Computed values

Formula	Symmetry	Case	Functional	Lowest optical phonon frequency at Γ (imaginary shown as negative) [cm^-1]
copper oxide (Cu2O)	#224	+1.5% uniaxial strain along [111]	PBE+U	57.18
C3Si2Zr5	#166	-	DFT (LDA)	76.41
La2CdSiO6	P4/mmm	-	MACE-MPA-0 (machine-learned potential)	-391.3
ordered InSe0.5S0.5	#160	-	PBE+D3(BJ)	41.69